{"formula": "NbPdSi", "sg": "I4mm", "xc": "DFT (r2SCAN)", "300 K lattice-scattering resistivity in the basal plane [μΩ cm]": 50.49, "c-axis resistivity due to electron-phonon scattering at 300 K [μΩ cm]": 176.7, "λ_ep": 1.107, "mean free path of electrons at 300 K [nm]": 3.005}